Cu<sub>5</sub>Si<sub>2</sub>S<sub>7</sub> in #1, silver incorporated on the copper sublattice (site 3 of 3), 1 in 10 by PET-OMat-S (machine-learned potential) => substitution energy E<sub>sub</sub> 0.5 eV